- hydroxylated monoclinic HfO2(-111), with 2.3 terminal OH and 2.3 bridging OH per nm², Hf atom (in ClHHfO; bonded to O and Cl, and to 2 O of the surface) of the adsorbed product of the step (O)2HfCl2* + H2O → (O)2HfCl(OH)* + HCl (earlier: HfCl4 binds at O-H and loses Cl as HCl, then the grafted group loses Cl as HCl to another O-H), coverage 0.76 per nm²: r2SCAN ΔSCF on r2SCAN+rVV10 geometries (remark: not checked against measurements; the product may have lower forms; less sure for a transition metal in a compound) core-level Hf 4f7/2 binding-energy shift (relative to Hf bonded to 4 Cl in gaseous HfCl4) -2.51 eV, initial-state part of the Hf 4f7/2 shift (relative to Hf bonded to 4 Cl in gaseous HfCl4) -1.62 eV, final-state (screening) part of the Hf 4f7/2 shift (relative to Hf bonded to 4 Cl in gaseous HfCl4) -0.89 eV